{"formula": "AuNiPd2", "sg": "R-3m, #166", "xc": "EAM (force field)", "min. optical phonon freq. at Γ (imag. as negative) [cm⁻¹]": 51.39}
{"formula": "MnCoGe", "sg": "P-62m", "xc": "MACE-MPA-0 (machine-learned potential)", "min. optical phonon freq. at Γ (imag. as negative) [cm⁻¹]": 108.2}
{"formula": "CdZn2Se2Te", "sg": "P3m1", "xc": "Stillinger-Weber (force field)", "min. optical phonon freq. at Γ (imag. as negative) [cm⁻¹]": 53.44}
{"formula": "Pd4PtNb", "sg": "Cmmm, #65", "xc": "PET-OMat-S (machine-learned potential)", "min. optical phonon freq. at Γ (imag. as negative) [cm⁻¹]": 97.40}
{"formula": "YSc2N3", "sg": "Cmcm", "xc": "PBEsol", "min. optical phonon freq. at Γ (imag. as negative) [cm⁻¹]": 12.66}
{"formula": "Sc2MgO", "sg": "R3m, #160", "xc": "PBEsol", "min. optical phonon freq. at Γ (imag. as negative) [cm⁻¹]": 112.2}
{"formula": "SnZnSe2", "sg": "P63mc", "xc": "SevenNet-l3i5+D3(BJ) (machine-learned potential)", "min. optical phonon freq. at Γ (imag. as negative) [cm⁻¹]": 15.87}
{"formula": "Cd2Hg2ZnTe5", "sg": "I-4m2", "xc": "SevenNet-l3i5 (machine-learned potential)", "min. optical phonon freq. at Γ (imag. as negative) [cm⁻¹]": 19.48}
{"formula": "Ir8Mo", "sg": "I4/mmm, #139", "xc": "PET-MAD-S 1.6 (machine-learned potential)", "min. optical phonon freq. at Γ (imag. as negative) [cm⁻¹]": 87.38}
{"formula": "Fe5Co4Pd", "sg": "P4/m", "xc": "MACE-MPA-0 (machine-learned potential)", "min. optical phonon freq. at Γ (imag. as negative) [cm⁻¹]": 115.2}
{"formula": "GaZnAu2Sr", "sg": "I-4m2, #119", "xc": "PET-OMat-S (machine-learned potential)", "min. optical phonon freq. at Γ (imag. as negative) [cm⁻¹]": 47.33}
{"formula": "Mo3Ti4", "sg": "R-3m, #166", "xc": "PBEsol", "min. optical phonon freq. at Γ (imag. as negative) [cm⁻¹]": 86.49}
{"formula": "CaZnPH", "sg": "P63mc", "xc": "PBEsol", "min. optical phonon freq. at Γ (imag. as negative) [cm⁻¹]": 89.31}
{"formula": "PdCo3SiGe3", "sg": "Cm", "xc": "SevenNet-l3i5 (machine-learned potential)", "min. optical phonon freq. at Γ (imag. as negative) [cm⁻¹]": 38.54}
{"formula": "PtAg2Cu3", "sg": "Pmmm", "xc": "SevenNet-0 (machine-learned potential)", "min. optical phonon freq. at Γ (imag. as negative) [cm⁻¹]": 42.61}
{"formula": "Pd2PtY3Mg3", "sg": "P-62m, #189", "xc": "PET-OMat-S (machine-learned potential)", "min. optical phonon freq. at Γ (imag. as negative) [cm⁻¹]": 80.57}
{"formula": "AuPd3Cr", "sg": "C2/c, #15", "xc": "PBEsol", "remark": "not the ground state", "min. optical phonon freq. at Γ (imag. as negative) [cm⁻¹]": 56.16}
{"formula": "FeRhCoGa", "sg": "F-43m", "xc": "PBEsol", "min. optical phonon freq. at Γ (imag. as negative) [cm⁻¹]": 209.0}
{"formula": "CoIrHfSc", "sg": "F-43m, #216", "xc": "PBEsol", "min. optical phonon freq. at Γ (imag. as negative) [cm⁻¹]": 146.0}
{"formula": "Hg5SeTe4", "sg": "Cm, #8", "xc": "SevenNet-0+D3(BJ) (machine-learned potential)", "min. optical phonon freq. at Γ (imag. as negative) [cm⁻¹]": 10.08}
{"formula": "Pt5Fe", "sg": "P-62m, #189", "xc": "PBEsol", "min. optical phonon freq. at Γ (imag. as negative) [cm⁻¹]": 80.51}
{"formula": "Bi3AsSe2", "sg": "C2/c, #15", "xc": "PBEsol", "min. optical phonon freq. at Γ (imag. as negative) [cm⁻¹]": 30.20}
{"formula": "Sc2PdAu", "sg": "P4/mmm", "xc": "PBEsol", "min. optical phonon freq. at Γ (imag. as negative) [cm⁻¹]": 72.43}
{"formula": "Bi2Ti", "sg": "Fddd, #70", "xc": "PET-OMat-S (machine-learned potential)", "min. optical phonon freq. at Γ (imag. as negative) [cm⁻¹]": 45.53}